Calculated properties

1. Ag₃Mn(PO₄)₂ (P1̄): r2SCAN+U O 2p orbital occupancy per atom 5.1, normalized first moment of the occupied O 2p projected density of states about the VBM -3.99 eV
2. CH₆Br₃MnP (P1): r2SCAN+rVV10 Mn 3d orbital occupancy per atom 5.3, normalized first moment of the occupied Mn 3d projected density of states about the VBM -2.33 eV, C 2p orbital occupancy per atom 3.6, P 3p orbital occupancy per atom 2.9, H 1s orbital occupancy per atom 0.7, normalized first moment of the occupied H 1s projected density of states about the VBM -6.39 eV
3. Ag₂Zn₂Sn (P4/mbm): DFT-r2SCAN Ag 4d orbital occupancy per atom 9.8, occupied Ag 4d band center relative to the Fermi level -5.29 eV, Zn 3d orbital occupancy per atom 10, occupied Zn 3d band center relative to the Fermi level -7.79 eV, Sn 5s orbital occupancy per atom 1.7, occupied Sn 5s band center relative to the Fermi level -7.01 eV
4. K₄Mg₂PbSn (Amm2): DFT-r2SCAN Sn 5s orbital occupancy per atom 1.7, normalized first moment of the occupied Sn 5s projected density of states about the VBM -6.54 eV, Sn 5p orbital occupancy per atom 4.1, normalized first moment of the occupied Sn 5p projected density of states about the VBM -0.91 eV
5. FeGeAsO (Pmc21): DFT-r2SCAN Fe 3d orbital occupancy per atom 6.4, occupied Fe 3d band center relative to the Fermi level -3.41 eV, Ge 4s orbital occupancy per atom 1.5, occupied Ge 4s band center relative to the Fermi level -7.73 eV, Ge 4p orbital occupancy per atom 1.7, occupied Ge 4p band center relative to the Fermi level -4.37 eV
6. C14H14N12O6Zn (P-1): r2SCAN+rVV10 N 2p orbital occupancy per atom 3.2, normalized first moment of the occupied N 2p projected density of states about the VBM -4.29 eV, H 1s orbital occupancy per atom 0.6, normalized first moment of the occupied H 1s projected density of states about the VBM -6.01 eV
7. CsK₂Sn₂Cl₇ (Imm2): r2SCAN+rVV10 Sn 5p orbital occupancy per atom 1.4, Cl 3p orbital occupancy per atom 5.6, normalized first moment of the occupied Cl 3p projected density of states about the VBM -2.80 eV
8. Ba3Rh2In3 (Cmcm): DFT-r2SCAN Ba 5p orbital occupancy per atom 5.9, occupied Ba 5p band center relative to the Fermi level -13.91 eV, Rh 4d orbital occupancy per atom 8.7, occupied Rh 4d band center relative to the Fermi level -1.79 eV, In 5s orbital occupancy per atom 1.5, occupied In 5s band center relative to the Fermi level -5.41 eV
9. LaCuSn₃ (Cmmm): DFT-r2SCAN Sn 5s orbital occupancy per atom 1.4, occupied Sn 5s band center relative to the Fermi level -7.88 eV, Sn 5p orbital occupancy per atom 2.7, occupied Sn 5p band center relative to the Fermi level -3.21 eV
10. LuNiAl₄ (Cmcm): DFT-r2SCAN Al 3p orbital occupancy per atom 2.2, occupied Al 3p band center relative to the Fermi level -3.72 eV
11. bismuth sulfate (C2/c): DFT-r2SCAN O 2p orbital occupancy per atom 4.9, normalized first moment of the occupied O 2p projected density of states about the VBM -3.01 eV
12. RuIr₆Zn (P4/mmm): DFT-r2SCAN Ru 4d orbital occupancy per atom 7.2, occupied Ru 4d band center relative to the Fermi level -3.61 eV, Ir 5d orbital occupancy per atom 7.9, occupied Ir 5d band center relative to the Fermi level -3.52 eV, Zn 3d orbital occupancy per atom 10, occupied Zn 3d band center relative to the Fermi level -7.16 eV